crystal, space group, system, method, remark, result, measured
W3ReSe7Te, Pm, -, r2SCAN+D3(BJ), -, density of states within about 0.4 eV of the Fermi energy 0.211 states/eV per atom, -
H₆IrK₂Rb, Fm3̄m, "Cs on the Rb site, 1 of 4 replaced", HSE06, -, calculated widest band gap in the vicinity of the Fermi level 4.612 eV; calculated highest occupied to lowest unoccupied eigenvalue gap 4.612 eV, -
Hg₃Se₄Sn, I4̄2m, -, HSE06, -, formation energy per atom -0.24 eV/atom, -
Cd5SSe4, I-4, "(100) surface, 4.8 Å film", r2SCAN, -, calculated minimum direct band gap 2.061 eV, -
zinc blende cadmium selenide, -, "(110) face, 4.3 Å thick layer", LDA, -, γ_surf 0.38 J m⁻², -
CeSiO4, I41/amd, "(110) surface, 9.9 Å film", PBEsol, -, electron affinity χ 5.83 eV, -
cesium hydride (CsH), P6̄m2, "neutral Cs monovacancy, supercell of 36 atoms", r2SCANh, -, calculated widest band gap in the vicinity of the Fermi level 3.375 eV; maximum site-projected spin moment 0.029 Bohr magnetons, CsH (Fm-3m): band gap = 4.4 eV (at zero pressure)
SrIr4Ga2Ge4, -, "(001) film, about 9 Å thick (on the ordered crystal's own axes), with Pb for the outermost Ge", r2SCAN, -, density of states within about 0.2 eV of the Fermi energy 0.356 states/eV per atom, -
Ca₂O₇Ru₂, I4₁/amd, "Ta on the Ru site, 1 of 8 replaced", r2SCAN+SOC, -, density of states within about 0.4 eV of the Fermi energy 0.636 states/eV per atom, -
VSe2, P-6m2, -, r2SCAN+D3(BJ), -, density of states within about 0.4 eV of the Fermi energy 0.226 states/eV per atom; near-EF spin polarization 26.03 %; maximum site-projected spin moment 1.139 Bohr magnetons, -
CaCuLaPd, Amm2, "Y on the La site, 1 of 6 replaced", HSE12, -, density of states within about 0.4 eV of the Fermi energy 0.507 states/eV per atom, -
GaNi₄Zr, F4̄3m, "neutral Ga-on-Zr antisite, supercell of 24 atoms", r2SCAN, -, density of states within about 0.4 eV of the Fermi energy 0.715 states/eV per atom, -
CrF₈Sc₂, C2/m, "(110) face, 10.2 Å thick layer", HSE06, -, calculated Eg 4.08 eV, -
CaBi2O6, P42/mnm, "neutral H interstitial, 36-atom cell, from the pure elements", r2SCAN+rVV10, doubtful: it includes the strain energy of another functional's geometry, E_f -1.61 eV, -
CaMgAu2, R-3m, "(11-20) surface, 9.3 Å film", BLYP, -, density of states within about 0.2 eV of the Fermi energy 0.408 states/eV per atom, -
SZr₃, Cmcm, -, PET-MAD-S 1.6 (machine-learned potential), -, atomic volume 19.7 Å³/atom, -